First-principles data

## Ba2SrGaO (#123)
r2SCAN+rVV10 results
average Bader volume of Ba: 29.8 Å3
average Bader volume of Sr: 22.1 Å3
average Bader volume of Ga: 51.7 Å3
average Bader volume of O: 16.1 Å3